We ran r²SCAN on an yttrium–hydrogen defect pair (Y_Hf–H_i) in ordered Hf0.5Zr0.5O2 (#7) (ordered phase of the alloy, minimum-energy defect configuration at each q) (remark: one charge would lose its carrier to a band; not checked against measurements) and found that its transition level above valence band (+1/0) is -0.15 eV, its pressure coefficient of the transition level's height above the valence band (+1/0) is -6 meV/GPa and its pressure coefficient of the transition level's depth below the conduction band (+1/0) is 19 meV/GPa.
We ran harmonic transition-state theory on RPBE//rev-vdW-DF2 on the reaction TiCl4* + Al* → TiCl3* + AlCl* on Al-terminated γ-TiAl(110) precovered with 17.5 Al per nm² (A = 1.37 nm²) (remark: the barrier may be too low, as DFT didn't follow the whole path; DFT didn't follow the whole path; may be too fast, as any rise to the separated fragments isn't counted) and found that its log10 of the forward rate constant in s⁻¹ (200 °C, per site at unit coverages) is 12.2, its log10 of the forward rate constant in s⁻¹ (300 °C, per site at unit coverages) is 12.4 and its log10 of the forward rate constant in s⁻¹ (400 °C, per site at unit coverages) is 12.5.
When a Ga atom (neighbours O at 1.86, 1.87 and 1.90 Å; H at 1.61 Å; nearest metal Ga at 3.18 Å; 1.61 Å from the defect) at an O vacancy holding one H (charge +1; as H on metal; the missing O was bonded to 3 In and 1 Ga; nearest metals Ga at 1.9 Å, In at 2.3 Å, In at 2.6 Å, In at 2.7 Å and Ga at 3.6 Å) in amorphous In-Ga oxide (In:Ga = 1:1) is calculated with r²SCAN ΔSCF (remark: not checked against measurements; a learned potential made the glass; without the cell's charged background, about 0.2 eV higher per unit of positive charge), the core-level Ga 2p binding-energy shift (relative to its element's mean in the defect-free film) is 0.82 eV.
We ran PBEsol on the band of the O-H stretch of OH bonded to Hf and Si (2 modes per cell) at the reacting site after the step O-H* + HfCl4 → O-HfCl3* + HCl on fully OH-passivated Si(111) (one group on each first-layer atom) (simulation cell of 1.2 nm²) (remark: not checked against measurements; an idealized termination; the product may have lower forms; rough, from few k-points) and found that its infrared intensity (per cell, summed over both in-plane directions) is 110 km/mol.
When the initial complex of WCl5 with Ga(CH3)3 on the gas-phase ligand-exchange pathway to W(CH3)Cl4 + Ga(CH3)2Cl (multiplicity: doublet) is calculated with r²SCAN-D4//ωB97X-D3(BJ) (remark: not checked against measurements; strong spin-orbit coupling is left out), the enthalpy at 298 K relative to the separated reactants is -25.1 kJ/mol.
We ran RPBE on rescaled r²SCAN geometries on helium trapped by the tungsten vacancy in Si2 W1 (#139) (remark: not checked against measurements) and found that its log10 of the vacancies per host atom needed to trap half of the He (100 °C) is -57.7, its log10 of the vacancies per host atom needed to trap half of the He (400 °C) is -32.2 and its log10 of the vacancies per host atom needed to trap half of the He (800 °C) is -20.4.
We ran r²SCAN+rVV10 on cubic rocksalt (B1) Al0.75Sc0.25N with zinc and zirconium substituting 2.08% and 2.08% of the cations, respectively (relaxed lattice parameters and positions (zero stress), one Al34Sc12ZrZnN48 SQS, no configurational averaging) and found that its mean Bader charge of Al is 2.53 e, its mean Bader charge of Sc is 1.90 e, its mean Bader charge of Zn is 1.17 e, its mean Bader charge of Zr is 2.38 e and its mean Bader charge of N is -2.34 e.
When interstitial O in the Ir(111) subsurface (most favorable subsurface site in the 2.15–4.3 Å depth range for the most weakly adsorbed atom at a coverage of 15.5 O atoms per nm² (9 per supercell), the rest left on the surface) is calculated with RPBE on rescaled rev-vdW-DF2 geometries (remark: the same calculation in rev-vdW-DF2 missed its lab check on pure metals; reference state: metastable, as a structure with a displaced host atom lies lower), the energy relative to O on the surface is 1.99 eV.
We ran r²SCAN on the (11-20) surface of TaN (P-62m) (ε-phase structure, 15.6 Å slab, relaxed in the 1×1 cell, cut between atomic planes 1.58 Å apart, with N outermost on one side and Ta on the other, on the side cut with Ta outermost, for the Ta atom 0.78 Å below the outermost atom) (remark: may depend on the slab's thickness; r2SCAN probably overstates the clean faces' magnetism; the clean faces are a reconstruction, which may need heat to form) and found that its outward displacement from the bulk site is -0.22 Å, its lateral displacement from the bulk site is 0.15 Å, its Bader charge is 1.32 e and its shortest Ta-N distance is 2.138 Å.
We ran transition-state theory on ωB97M-V//r²SCAN+rVV10 on the reaction O-H* + O-ZnEt* → (O)2Zn* + C2H6 (later ligand exchange; following O-H* + ZnEt2 → O-ZnEt* + C2H6; the grafted Zn is bonded to one O and one OH of the surface) on hydroxylated In2O3 (bixbyite) (111), 3.4 bridging OH/nm^2 (surface supercell of 1.78 nm²) (remark: r2SCAN+rVV10 missed its lab check on barriers; may be largely strain) and found that its log10 of the rate constant of crossing the barrier in s⁻¹ (100 °C) is -10.0, its log10 of the rate constant of crossing the barrier in s⁻¹ (200 °C) is -5.3, its log10 of the rate constant of crossing the barrier in s⁻¹ (300 °C) is -2.2 and its log10 of the rate constant of crossing the barrier in s⁻¹ (400 °C) is 0.0.
We ran HSE06 ΔSCF on r²SCAN+rVV10 geometries on a C atom (in C3H8HfN; bonded to 2 H, N and C) of the adsorbed product of the step O-H* + (O)2Hf(NEtMe)2* → (O)3Hf(NEtMe)* + HNEtMe (earlier: Hf(NEtMe)4 binds at O-H and loses NEtMe as HNEtMe, then the grafted group loses NEtMe as HNEtMe to another O-H) on hydroxylated m-HfO2(001) slab with 7.6 bridge-bonded OH per nm² of surface (surface concentration Γ = 0.95 nm⁻²) (remark: not checked against measurements; the product may have lower forms) and found that its core-level C 1s binding-energy shift (relative to C bonded to 2 H, N and C in gaseous Hf(NEtMe)4) is 0.01 eV.
We ran harmonic transition-state theory on RPBE//rev-vdW-DF2 on the reaction acac* → CH3CCHC(CH3)O* + O* on Al-terminated Ni2Al3(10-11) (acac: acetylacetonate) and found that its log10 of the forward rate constant in s⁻¹ (200 °C) is 9.3, its log10 of the forward rate constant in s⁻¹ (300 °C) is 9.9, its log10 of the forward rate constant in s⁻¹ (400 °C) is 10.3 and its log10 of the backward rate constant in s⁻¹ (300 °C, per site at unit coverages) is -2.4.
When transfer of H from adsorbed Rh(Me-amd)(CO)2 to the surface, giving Rh(CH3NC(CH3)NCH2)(CO)2* and H*, on Rh(111) carrying 5.7 NH per nm² (1.57 nm² cell, Me-amd: N,N'-dimethylacetamidinate) is calculated with rev-vdW-DF2 (remark: this method missed its lab check on clean surfaces' barriers), the activation barrier from the adsorbed reactant is 0.78 eV, the energy of the transition state relative to the gas-phase reactant is -1.57 eV and the energy of the transition state less that on the clean surface, both relative to the gas is 1.28 eV.
When a Si dangling bond (backed by three O) with added F (charge 0; 2.6 Å into the amorphous SiO2 from the interface; nearest its centre are F at 0.8 Å, Si at 0.8 Å and O at 2.0 Å) in a stack of model 4 of the SiO2/Si(001) interface is calculated with PBEsol on HSE06 geometries (remark: atoms' shifts narrowly missed their lab check; one small model of the interface), the initial-state O 1s binding-energy shift caused by the defect (one atom 3.5 Å from the defect's centre, the lower in value of 2 sorts there) is -0.11 eV, the initial-state O 1s binding-energy shift caused by the defect (one atom 3.5 Å from the defect's centre, the higher in value of 2 sorts there) is 0.03 eV, the initial-state Si 2p binding-energy shift caused by the defect (one atom 3.5 Å from the defect's centre) is 0.09 eV, the initial-state O 1s binding-energy shift caused by the defect (one atom 3.6 Å from the defect's centre) is -0.05 eV, the initial-state O 1s binding-energy shift caused by the defect (one atom 3.9 Å from the defect's centre) is -0.05 eV and the initial-state O 1s binding-energy shift caused by the defect (one atom 4.1 Å from the defect's centre) is 0.07 eV.
When Sc-doped polar orthorhombic Hf0.5Zr0.5O2 (Pca2₁) with Sc on 12.5% of cation sites and charge-compensating vacancies on 3.12% of O sites ((001) film, -2% biaxial strain, Hf14Zr14Sc4O62 SQS cell, homogeneous polarization switching with polar and spacer layers interchanged) is calculated with r²SCAN+rVV10 (remark: the polar phase is strongly distorted), the mean travel of the anions relative to the cations is 0.428 Å and the effective charge of an anion over its travel is -2.05 e.
When an orthorhombic (Pca2_1) Hf0.5Zr0.5O2(001) ferroelectric capacitor with W(110) electrodes at zero bias (8 cation planes thick, ordered alloy, bcc W strained to fit the film, abrupt single-domain model, polarization counted from cubic fluorite, with 1/2 H added for each outermost cation at its top interface, at the top electrode) is calculated with r²SCAN+rVV10 (remark: this method missed its lab check; includes any change in the interface's bonding), the change in the electron barrier on polarization switching (pointing away from the electrode minus toward it) is -0.09 eV and the effective screening length is -0.007 Å.
When a single P adatom on Ru(0001) is calculated with RPBE (remark: the same calculation in r2SCAN+rVV10 missed its lab check on barriers), the hopping diffusion barrier in the easiest direction is 0.444 eV.
We ran r²SCAN on N on O's site with added H near the interface of amorphous Al2O3 on amorphous InGa3Zn2O8 (0.2 Å into the amorphous InGa3Zn2O8 from interface 1) (remark: one site in one model; a metastable level in HSE06; the glass itself may hold the carrier; the passivant doesn't stay bonded at the defect; includes a wider rearrangement of the stack; its depth differs with its charge; the same calculation in HSE06 missed its lab check) and found that its transition level above valence band of amorphous InGa3Zn2O8 (+2/+1) is 0.91 eV.
When Ba1 F2 (#225) (cubic fluorite phase, [110] tensile loading, zero lateral and shear stresses) is calculated with r²SCAN (remark: past the first instability in r2SCAN), the stiffness of the softest long-wavelength acoustic wave (at 17.5% tensile strain) is 3.9 GPa and the stiffness of the softest long-wavelength acoustic wave (at 20% tensile strain) is -2.1 GPa.
We ran HSE06 on r²SCAN+rVV10 geometries on a cubic-derived (Fm-3m) ZrO2 (100) film with 6 layers of metal ions and vacuum on both sides (H2O coverage of 1 per 26 Å² on each side) (remark: not checked against measurements; the film left that phase as it relaxed, and what it became depends on the search) and found that its excess energy per surface area (mean of both faces, relative to the crystal and free H2O at 0 K) is 0.025 J/m² and its energy relative to the bulk monoclinic (P21/c) phase and free H2O at 0 K is 176.7 meV per cation.
When a coherent rutile TiO2/GeO2 multilayer with periodic (101) stacking (alternating 1 and 3 cation layers, stress-free, space group P21/c) is calculated with DD-PBE0 on r²SCAN+rVV10 geometries (remark: not checked against measurements), the computed band gap is 3.65 eV.
When La-doped antipolar orthorhombic Pbca ZrO2 with 6.25% La on the cation sites and 1.56% charge-compensating O vacancies on the O sites (on a (001) polar-phase template at 0% epitaxial strain, in its own energetically favored orientation, one Zr30La2O63 quasirandom configuration) is calculated with r²SCAN+rVV10 (remark: not checked against measurements), the shortest edge of the pseudocubic cell is 5.087 Å, the middle edge of the pseudocubic cell is 5.115 Å and the longest edge of the pseudocubic cell is 5.300 Å.
We ran RPBE on Ni occupying an interfacial Ti site in the coherent C54 TiSi2(001)/O-terminated α-quartz SiO2(0001) heterostructure (1 solute per 0.59 nm², 1:1 surface-cell coincidence, twist 0.1°, SiO2 strain -2.9% and -3.4%, axes set so that a < b < c) (remark: the same calculation in r2SCAN missed its lab check; an idealized interface, with no sites tried inside the SiO2; the conductor would break within itself first; the fracture surfaces are metastable; the bare oxygen-rich face may have a lower form) and found that its Rice-Wang change in the work of separation per solute atom (negative if embrittling) (solute on the TiSi2 fracture surface) is -1.37 eV.
When an ordered monolayer of the alcohol C8H18O (R-OH → RO* + H*, R = octyl, H* on a surface anion) on α-Al2O3 (surface orientation (1-102), no adsorbates) is calculated with rev-vdW-DF2 (remark: this kind of calculation missed its lab check), the packing density with the lowest energy per molecule (out of 2.74 and 4.11) is 4.11 molecules/nm².
We ran PBEsol on HSE06 geometries on Sc on Al's site next to a vacancy of N in wurtzite AlN (P63mc) (charge -1, spin 1, about Cs symmetry) and found that its net spin on all the Al atoms is 0.92 electrons, its net spin on all the N atoms is 0.45 electrons and its net spin on all the Sc atoms is 0.63 electrons.
We ran r²SCAN+rVV10 on the band of the O-H stretch of OH bonded to Hf (the higher in wavenumber of 2 such; one mode per cell) at the reacting site after the step O-HfCl2(OH)* + H2O → O-HfCl(OH)2* + HCl (earlier: HfCl4 binds at O-H and loses Cl as HCl, then H2O replaces the grafted group's Cl with OH, releasing HCl) on α-cristobalite SiO2(101) with 4.9 single silanols per nm² (1.6 nm² cell) (remark: not checked against measurements; the product may have lower forms) and found that its infrared intensity (per cell, field normal to the surface) is 97 km/mol.
When near-interfacial nitrogen vacancy in the Al2O3/Al0.25Ga0.75N(0001) system (3.5 Å into Al0.25Ga0.75N from interface 2, N-polarity (000-1) face of Al0.25Ga0.75N touching Al2O3, 4 bonds to Ga) is calculated with HISS (remark: one site in one model; not converged with the cell's size; the same calculation in HSE06 missed its lab check), the effective correlation energy U (charge +2) is -0.24 eV.
We ran DD-PBE0 on HSE06 geometries on a lithium–hydrogen defect pair (Li_Ga–H_i) in β-Ga2O3 (#12) (charge +1, spin 1, on the Ga site with 4 O at a mean 1.84 Å, about Cs symmetry, nucleus: Ga with 4 O at 1.82 to 1.89 Å, 1.89 Å from the atom with the most spin, mean of 2 alike) (remark: the sign means little, as η is near 1) and found that its quadrupole coupling eQVzz/h of ⁶⁹Ga is 23.9 MHz.
We ran LDA on perovskite (BaTiO3)_8 containing 2 Ba-site Na and 2 Ti-site Nb (single SQS, zero stress, space group Cm, pseudocubic a ≤ b ≤ c) (remark: not checked against measurements) and found that its lattice constant a is 3.930 Å, its lattice constant b is 3.930 Å, its lattice constant c is 3.979 Å, its volume per formula unit is 61.46 Å³, its mean bond angle at the anions that join octahedra is 173.8 degrees and its largest deviation of a cell angle from 90° is 0.2 degrees.
When nickel on the yttrium site (Ni_Y) in cubic Y2O3 (#206) (charge 0, spin 1/2, on the Y site with 6 O at a mean 2.28 Å, about Ci symmetry, nucleus: Ni with 4 O at 2.00 Å, part of the defect and with the most spin) is calculated with HSE06, the net spin on the atom (in its Voronoi cell) is 1.123 electrons, the net s spin on the atom (in its PAW sphere) is 0.013 electrons, the net p spin on the atom (in its PAW sphere) is 0.005 electrons and the net d spin on the atom (in its PAW sphere) is 1.088 electrons.
We ran PBEsol on nickel on the zirconium site (Ni_Zr) in cubic ZrN (remark: not checked against measurements) and found that its change in formation energy at a hydrostatic volume change of -1.5% is -25 meV, its change in formation energy at a hydrostatic volume change of +1.5% is 16 meV, its change in formation energy at -2% biaxial strain in the (001) plane is -140 meV, its change in formation energy at +2% biaxial strain in the (001) plane is -40 meV, its change in formation energy at -1% strain under uniaxial stress along [100] is -25 meV and its change in formation energy at +1% strain under uniaxial stress along [100] is -4 meV.
We ran r²SCAN on interstitial Ni at the perfect screw dislocation in GaAs (F-43m) (Burgers vector 1/2⟨110⟩, line along ⟨110⟩, core structure: glide set, reconstructed with a double period, one defect per 16.0 Å of line) (remark: this method missed its lab check in Si) and found that its binding energy to the dislocation (positive if they attract, charge 0) is 1.09 eV.